r²SCAN gives a-TiN (spin-unpolarized, bonds defined by d ≤ r_cov(A) + r_cov(B) + 0.45 Å) (remark: a learned potential made the glass) a partial coordination number of Ti around N of 5.17, a partial coordination number of N around Ti of 5.17 and a N_Ti-Ti (mean coordination number) of 10.05.